Y$_{2}$O$_{2}$S (space group Immm)
functional: DFT-r2SCAN
Y-site V$_{zz}$: 3.78 ×10²¹ V/m²
asymmetry parameter η of the Y EFG tensor: 0.25
O-site V$_{zz}$: 0.56 ×10²¹ V/m²
asymmetry parameter η of the O EFG tensor: 0.70
magnitude of the O quadrupole coupling constant: 0.348 MHz
O NQR frequency ν$_{NQR}$ (highest line): 0.097 MHz

Ti$_{3}$Ni$_{4}$Ga$_{2}$ (space group P$\bar{3}$m1)
functional: DFT-r2SCAN
Ga-site V$_{zz}$: -2.62 ×10²¹ V/m²
asymmetry parameter η of the Ga EFG tensor: 0.00
magnitude of the Ga quadrupole coupling constant: 10.8 MHz
Ga NQR frequency ν$_{NQR}$ (highest line): 5.42 MHz

BaAu2GaGe (space group P4/nmm)
functional: DFT-r2SCAN
Ba-site V$_{zz}$: 2.04 ×10²¹ V/m²
asymmetry parameter η of the Ba EFG tensor: 0.00
magnitude of the Ba quadrupole coupling constant: 11.7 MHz
Ba NQR frequency ν$_{NQR}$ (highest line): 5.83 MHz
Ga-site V$_{zz}$: -1.81 ×10²¹ V/m²
asymmetry parameter η of the Ga EFG tensor: 0.00

TaNb2Mo (space group I4/mmm)
functional: DFT-r2SCAN
Mo-site V$_{zz}$: -0.88 ×10²¹ V/m²
asymmetry parameter η of the Mo EFG tensor: 0.00
magnitude of the Mo quadrupole coupling constant: 0.466 MHz
Mo NQR frequency ν$_{NQR}$ (highest line): 0.140 MHz

K$_{2}$Li(SCN)$_{3}$ (space group Pna2$_{1}$)
functional: DFT-r2SCAN
Li-site V$_{zz}$: 0.155 ×10²¹ V/m²
asymmetry parameter η of the Li EFG tensor: 0.29
magnitude of the Li quadrupole coupling constant: 0.150 MHz
Li NQR frequency ν$_{NQR}$ (highest line): 0.076 MHz

C15 HoIr$_{2}$
functional: DFT-r2SCAN
Ho-site V$_{zz}$: 0.00 ×10²¹ V/m²

BaMgGa2Al2 (space group P-3m1)
functional: DFT-r2SCAN
Al-site V$_{zz}$: 1.29 ×10²¹ V/m²
asymmetry parameter η of the Al EFG tensor: 0.00
magnitude of the Al quadrupole coupling constant: 4.56 MHz
Al NQR frequency ν$_{NQR}$ (highest line): 1.37 MHz

Mg$_{3}$RhAu$_{2}$Ga$_{3}$ (space group P$\bar{6}$2m)
functional: DFT-r2SCAN
Ga-site V$_{zz}$: -4.43 ×10²¹ V/m²
asymmetry parameter η of the Ga EFG tensor: 0.04
magnitude of the Ga quadrupole coupling constant: 18.3 MHz
Ga NQR frequency ν$_{NQR}$ (highest line): 9.15 MHz